Simulation summary

MACE-MPA-0 (machine-learned potential) predicts that TiSnSi2O8 [P3] (P3 order with 100% unlike pairs) has an E − E(P3 order, 25% unlike pairs) of -11.24 meV per atom.